Calculated properties

[TPSS] rhombohedral Al4C3 (R-3m), Sb substituting for Al (site 1 of 2), 1 in 28: calculated max. energy gap near EF = 1.475 eV, calculated gap between the highest occupied and lowest unoccupied levels = 0.000 eV; vs observed: undoped Al4C3 (R-3m): band gap 2.0 eV (approximate value)
[HSE] AgRbO₂ (C2/c), phosphorus atom occupying an oxygen lattice site, 1-in-16 replacement: cell length a = 6.996 Å, unit-cell parameter b = 9.443 Å, length of lattice vector c = 5.867 Å, average nearest-neighbor distance at the 2-coordinate dopant site = 2.281 Å, ΔV/V (per-atom volumes) = 3.256 %
[PBEsol+DMFT] PdZr₆Te₂ (P31m), neutral zirconium-site vacancy (11-fold site), supercell size: 27 atoms: largest persistent d-electron local moment in the paramagnet = 0.032 μ_B, max. instantaneous d moment = 0.889 μ_B
[DFT-LDA] hexagonal InGaO3 (P63/mmc), Hg substituting for In, 1 in 8 (remark: doubtful: it includes the strain energy of another functional's geometry): ΔE_sub = 4.71 eV
[GGA-PBEsol] rhombohedral KNbO3 (R3m), Mn substituting for Nb, 1 in 7 (remark: doubtful): total magnetization of the cell = 4.001 μ_B
[HSE] Fe₈N, (101) surface slab, roughly 8 Å in thickness, outermost Fe sites occupied by Mn: calculated bandgap energy = 0.00 eV
[r2SCAN+SOC] In₂Pd₅Ge (Pbam): DOS near EF (about ±0.4 eV) = 0.354 states/eV per atom
[DFT-LDA] ZnTa₈, (110) surface slab, around 14 Å in thickness: DOS near EF (about ±0.2 eV) = 0.951 states/eV per atom